Calculated properties

thermal ALD of Rh on Rh(111) from Rh(EtCp)(chd), then HCOOH, doses: 10 Pa for 2 s then 100 Pa for 10 s, with 5 s purges, chd: 1,3-cyclohexadiene by a mean-field microkinetic model on optB88-vdW//rev-vdW-DF2 (worse than guessing on published processes) (remark: this model missed its lab check; the model has no sink for the precursor's carbon, so any that stays limits growth; no growth of Rh, with solid C favoured; that may be false, as this functional puts deposition too far uphill) -> net Rh loading per cycle at T = 100 °C 0.00 atoms/nm², net Rh loading per cycle at T = 200 °C 0.00 atoms/nm², net Rh loading per cycle at T = 300 °C 0.00 atoms/nm², net Rh loading per cycle at T = 400 °C 0.013 atoms/nm²
RhSi thermal ALD (Rh(acac)3/purge/SiH$_4$/purge) on Si-terminated MnP-type RhSi(011) in the b < a < c setting, doses: 10 Pa for 2 s then 100 Pa for 10 s, with 5 s purges, acac: acetylacetonate by a mean-field microkinetic model on r2SCAN+rVV10//rev-vdW-DF2 (worse than guessing on published processes) (remark: this model missed its lab check; growth from the precursor alone may be false; the model has no sink for the precursor's carbon, so any that stays limits growth; no growth of RhSi, with solid C favoured; that may be false, as this functional puts deposition too far uphill) -> net Rh loading per cycle at T = 100 °C 0.00 atoms/nm², net Si loading per cycle at T = 100 °C 0.00 atoms/nm²